TiCoGe (space group P63/mmc) (on the lattice of MnCoGe) was studied in DFT (PBEsol), where its softest optical mode frequency at q = 0 (negative if unstable) equals 126.7 cm⁻¹.
Within BEEF-vdW, tetragonal Au4Al3 (space group #139) is found to have a formation energy from the elements of -0.29 eV/atom.
monoclinic ordered In0.75Al0.25N (space group #8) was studied in hybrid DFT (HSE06), where its calculated band gap E_g equals 1.00 eV.
KLiCdS2 (space group P3m1) was studied in DFT (r2SCAN), where its atomic volume equals 23.3 Å3/atom.
orthorhombic HfZr2MoN4 (space group #47) was studied in SevenNet-l3i5 (machine-learned potential), where its softest optical mode frequency at q = 0 (negative if unstable) equals -107.7 cm⁻¹.
Within DFT (PBEsol), orthorhombic Al2B3N5 (space group #44) (at 3 gigapascals) is found to have an atomic volume of 7.5 Å3/atom.
monoclinic Ti2MoTe6 (space group #12) was studied in rVV10, where its bulk modulus equals 33 GPa.
monoclinic ordered Al1.5Ga0.5O3 (space group #7) (uniaxial strain ∥ [010]: -2%) was studied in DFT (PBEsol), where its strain-induced change in total energy equals 4.285 meV atom⁻¹ and its uniaxial tensile stress (negative in compression) equals -8.022 GPa.
C15 TaCr2 (+2% [111] uniaxial strain, lateral dimensions fixed) was studied in PET-OMAD-S (machine-learned potential), where its softest optical mode frequency at q = 0 (negative if unstable) equals 137.4 cm⁻¹.
Within Stillinger-Weber (force field), trigonal ordered HgS0.625Te0.375 (space group #156) is found to have a softest optical mode frequency at q = 0 (negative if unstable) of 16.73 cm⁻¹.
tetragonal ordered In0.5Al0.5P0.5As0.5 (space group #115) was studied in DFT-LDA, where its formation energy from the elements equals -0.36 eV/atom.
trigonal KAg3Se2 (space group #164) was studied in r2SCAN+D3(BJ), where its calculated E_g^dir equals 2.197 eV.